Simulation summary

Task: estimate the PBEsol on rescaled r2SCAN geometries result for one additional Br atom incorporated in an amorphous Ti₄₂Si₈N₅₀ matrix (in one cell, at the highest saddle of the easiest endless path, with nearby atoms Ti 2.33, Si 2.39, Ti 2.49, Ti 2.55, N 2.60, N 2.65, N 2.66 Å away, without zero-point energy) (remark: not checked against measurements; the glass itself settled at a site, which makes this unsure; a most stable site has a host atom moved to another place, and a lower one may have been missed; an unconverged hop may be higher; for H in metallic glasses such barriers are mostly above the measured ones; a learned potential made the glass).
Answer: Ea for diffusion 4.47 eV